Computed values

We ran r²SCAN+rVV10 on the reaction Ru(EtCp)2 → C14H17Ru* + H* (by C-H scission; Ru(EtCp)2 = bis(ethylcyclopentadienyl)ruthenium) at a full inhibitor layer of butylamine (bound by BuNH2 → C4H10N* + ½ H2; 2.5 per nm²), less one molecule per cell, on pristine Ru(0001) (1.57 nm² supercell) (remark: an unconfirmed saddle; the inhibitors move aside, over an unknown barrier) and found that its reacting C-H distance at the transition state is 1.43 Å, its reacting H-Ru distance at the transition state is 1.70 Å and its reacting C-Ru distance at the transition state is 2.10 Å.
We ran r²SCAN+rVV10 on the reaction Mo(NMe2)4 → C8H23MoN4* + H* (by C-H scission; Mo(NMe2)4 = tetrakis(dimethylamido)molybdenum) at a full inhibitor layer of acetylacetone (enol) (bound by Hacac → C5H7O2* + ½ H2; 2.7 per nm²), less one molecule per cell, on pristine W(110) (1.48 nm² supercell) (remark: an unconfirmed saddle) and found that its reacting C-H distance at the transition state is 1.53 Å, its reacting H-W distance at the transition state is 1.84 Å and its reacting C-W distance at the transition state is 2.53 Å.
When the reaction Hf(NEtMe)4 → C12H31HfN4* + H* (by C-H scission; Hf(NEtMe)4 = tetrakis(ethylmethylamido)hafnium) at a full inhibitor layer of 3-hexyne (bound by hexyne → C6H9* + ½ H2; 2.7 per nm²) on bare Cu(111) (1.48 nm² cell) is calculated with r²SCAN+rVV10 (remark: an unconfirmed saddle; the inhibitors move aside, over an unknown barrier), the reacting C-H distance at the transition state is 2.04 Å, the reacting H-Cu distance at the transition state is 1.75 Å and the reacting C-Cu distance at the transition state is 3.42 Å.